First-principles data

| Formula | Symmetry | Case | Functional | Remark | Result |
|---|---|---|---|---|---|
| underdense amorphous InGaZnO4 of density 5.24 g/cm³ | - | O atom (neighbours Ga at 1.83 Å (which has 4 O), Zn at 1.99 Å (4 O), In at 2.04 Å (5 O)), defect-free, quenched sample 7, rearranged to a lower form, 1 eV broadening, energy scale calibrated to ZnO's measured peak | LAK with a full core hole on r²SCAN geometries | such values missed their lab check; a learned potential made the glass | onset of the O K-edge absorption (where the cross-section reaches 0.25 Mb) 531.62 eV; centroid of the O K-edge absorption (over 528 to 548 eV) 538.46 eV; peak energy of the O K-edge absorption (1st of 3 peaks) 534.2 eV; peak energy of the O K-edge absorption (2nd of 3 peaks) 537.7 eV; peak energy of the O K-edge absorption (3rd of 3 peaks) 540.9 eV |
| 4H-SiC(000-1) surface terminated by one H on every topmost C atom | - | etch step (*Si)3CH + F(g) → (*Si)3C• + HF(g) (F• taking H), 0.98 nm² cell | HSE06-D3(BJ)//r²SCAN+rVV10 with a ωB97M-V cluster correction | r2SCAN+rVV10 missed its lab check on barriers; no saddle was found; on the hexagonally stacked one of this polytype's two terraces; semilocal DFT tends to lower or remove radicals' barriers; the barrier from the intact adsorbed state is unknown | overall barrier (largest rise from any state to a later one, desorption included) 0.37 eV |
| amorphous 1:3:6 indium-gallium-zinc oxide | - | O atom (neighbours Ga at 1.82 Å (which has 4 O), Ga at 1.84 Å (4 O), Zn at 1.97 Å (4 O)), defect-free, quenched sample 6, 1 eV broadening, energy scale calibrated to ZnO's measured peak | LAK with a full core hole on r²SCAN geometries | such values missed their lab check; a learned potential made the glass | onset of the O K-edge absorption (where the cross-section reaches 0.25 Mb) 532.92 eV; centroid of the O K-edge absorption (over 528 to 548 eV) 538.62 eV; peak energy of the O K-edge absorption (1st of 2 peaks) 537.6 eV; peak energy of the O K-edge absorption (2nd of 2 peaks) 544.3 eV |
| clean GaAs(110) surface | - | F atom (bonded to Ga of the surface; F-surface Ga 1.76 Å) of reacted NF3 (split into FN (on As and Ga) and 2 × F (on Ga)), coverage 0.74 per nm² | r²SCAN on r²SCAN+rVV10 geometries | other products may be lower | Bader charge of F (ground state) -0.71 e; Bader charge of F (with the core hole, counting its charge) 0.01 e; adsorbate's gain of Bader electrons with the core hole (which overstates the charge transfer) 0.29 |
| cubic Y2O3 | - | yttrium-site silicon adjacent to oxygen-site nitrogen (Si_Y–N_O), charge -2, C1 symmetry, local vibrational mode: the 2nd highest of 3, mainly a stretch of O-Si | r2SCAN | its lab check passed, but had no case like this | isotope shift of the harmonic wavenumber (³⁰Si in place of ²⁸Si at the defect's Si) -6.5 cm-1; isotope shift of the harmonic wavenumber (¹⁸O in place of ¹⁶O at an O 1.73 Å from the defect's Si) -22.0 cm-1 |
| the reaction CH3CH(CH3)O* → CH3C(CH3)O* + H* on Pt(111) | - | - | r²SCAN+rVV10//rev-vdW-DF2 | the same calculation in rev-vdW-DF2 missed its lab check | activation barrier from the adsorbed reactant 0.34 eV |
| zinc blende GaN with Li on 8.33% of the cation sites and Ti on 16.7% of the cation sites | - | stress-free, one quasi-random Ga36Ti8Li4N48 cell | HSE06 on r²SCAN+rVV10 geometries | this method missed its lab check | computed band gap (counting any defect levels) 1.51 eV |
| HCl adsorbed on Si-terminated NiSi2(111) precovered with 8.7 Cl per nm² | - | 1.15 nm² cell | r²SCAN+rVV10//rev-vdW-DF2 | the same calculation in rev-vdW-DF2 missed its lab check on clean surfaces; the surface itself rearranges | adsorption energy (negative if bound) -0.20 eV; change in adsorption energy from the clean surface (positive if weaker) 0.00 eV |
| amorphous indium zinc oxide with an atomic In:Zn ratio of 1:5 | - | Zn atom (neighbours O at 1.85, 1.88 and 1.89 Å; nearest metal Zn at 2.88 Å; 2.35 Å from the defect) at an O vacancy (charge +2; the missing O was bonded to 1 In and 2 Zn; nearest metals In at 2.1 Å, Zn at 2.3 Å, Zn at 2.4 Å, Zn at 3.1 Å and Zn at 3.1 Å) | r2SCAN | not checked against measurements; a learned potential made the glass; without the cell's charged background, about 0.2 eV higher per unit of positive charge; with the core hole its sign may differ | initial-state Zn 1s binding-energy shift (relative to its element's mean in the defect-free film) 0.67 eV; initial-state Zn 1s binding-energy shift (relative to the same atom without the defect) 1.08 eV |
| bilayer of GaSe-type Ga2SSe (S-Ga-Ga-Se from the bottom) on PtSe2 in AbC AbbA stacking | - | sites lettered from the bottom, anions in capitals, strained to a common lattice | LDA | not checked against measurements | valence band maximum relative to the vacuum above -5.193 eV; conduction band minimum relative to the vacuum above -4.053 eV |
| gallium phosphide (GaP) | F-43m | P-site Si at the 90° Ga-core Shockley partial, Burgers vector 1/6⟨112⟩, line along ⟨110⟩, glide plane (111), core structure: glide set, with the double-period reconstruction, one defect per 15.4 Å of line | r2SCAN | this method missed its lab check in Si; only the best place tried, as it's hardly bound or is repelled; includes the potential of a charged line, which depends on the cell | binding energy to the dislocation (positive if they attract, Fermi level at mid-gap, charge +1 at the core and -1 in the bulk) 0.02 eV |
| fourth transition state in the aqueous cleavage of the B-N bond of B(NH2)(OH)-NHB(NH2)2 (a cluster model of boron nitride) by water (helped by H3PO4) | - | 3 further explicit waters, etchant at 1 mol/L, associative path; at this point: B-N breaks | ωB97M-V/SMD//B3LYP-D4 | - | B-N Wiberg bond order (bond to the leaving group) 0.17; intrinsic atomic orbital charge on the central B 0.91 e; intrinsic atomic orbital charge on the leaving N -0.81 e |
| isolated Mn adatom on Ta(110) | - | unreacted with the surface | r²SCAN+rVV10 | this method missed its lab check | binding energy against the free atom (positive if bound) 3.45 eV |
| gas-phase dissociative electron attachment e⁻ + Co(vtms)(CO)2(NO) → Co(vtms)(CO)(NO)⁻ + CO | - | vtms: vinyltrimethylsilane | PBE0-D3(BJ)//ωB97X-D3(BJ) | not checked against measurements; the double hybrid and the other functionals disagree | thermochemical threshold energy at 0 K -0.07 eV |
| w-AlN | - | aluminum vacancy adjacent to aluminum-site gallium (V_Al–Ga_Al), charge -2, spin 1/2, about Cs symmetry, nucleus: Ga with 4 N at 1.91 to 1.95 Å, part of the defect, 1.92 Å from the atom with the most spin | HSE06 | the isotropic part lacks core polarization | isotropic ⁶⁹Ga hyperfine coupling a -92.1 MHz; axial ⁶⁹Ga hyperfine coupling b (A∥ = a + 2b) 3.24 MHz |
| adsorbed Ni 6-mer on clean rutile-type TiO2(110) | - | unreacted with the surface | rev-vdW-DF2 | the same calculation in r2SCAN+rVV10 missed its lab check; depends on the slab's thickness | energy of the heaped or upright form less the flat-lying form -0.37 eV |